We ran r2SCAN on rhombohedral Al2GaSb3 (R3) (remark: doubtful) and found that its mean electronic relative permittivity is 11.31 and its long-wavelength refractive index (mean over directions) is 3.363. When SnSiGe3O9 (C2) is calculated with PBEsol, the mean electronic relative permittivity is 4.015 and the long-wavelength refractive index (mean over directions) is 2.004.